DFT results

r2SCAN+rVV10 run on clean AlN(11-20) surface, reaction In(CH3)3(g) → In(CH3)2* + CH3* (dissociative adsorption; In(CH3)2 goes to the N atom and CH3 to the Al atom) at two bonded surface atoms (bare Al and bare N), 1.07 nm² slab cell (remark: the saddle covers only part of the step) finished: In-N distance at the transition state (a bond that the reaction forms) = 2.20 Å, C-Al distance at the transition state (a bond that the reaction forms) = 2.59 Å, In-C distance at the transition state (a bond that the reaction breaks) = 2.23 Å, lower bound on the transition state's imaginary frequency = 49 cm-1
r2SCAN+rVV10 run on GaN(0001) surface with spectator H adatoms away from the reaction site, reaction InCH3(g) + NH2* → NH(InH(CH3))* (insertion in a surface bond) at a surface Ga atom, fractional H surface coverage 0.75, Ga-H at a neighbouring site, slab supercell with 1.05 nm² surface area per side (remark: the surface rearranged as it relaxed) finished: In-N distance at the transition state (a bond that the reaction forms) = 2.15 Å, In-H distance at the transition state (a bond that the reaction forms) = 1.90 Å, N-H distance at the transition state (a bond that the reaction breaks) = 1.60 Å, lower bound on the transition state's imaginary frequency = 1357 cm-1